Formula; System; Method; Remark; Minimum O–H bond length [Å]; Longest O–H bond length [Å]; O–Al bond length [Å]; d(H···O) of the donated H-bond [Å]; d(H···F) of the donated H-bond [Å]
(3OH + H2O)/AlN(0001) with one adsorbate on each top-layer Al; "surface O atom (bonded to 2 H and Al; donating an H bond to F, donating an H bond to O; level with the adsorbate-free surface's top heavy atom) beside reacted HF (split into F (with no bond to the surface) and H (on O)), coverage 1.00 per nm²"; r2SCAN+rVV10; "the slab has an unscreened polarization field; the surface is metastable, as it has a lower form; other products may be lower"; 1.01; 1.06; 1.82; 1.64; 1.33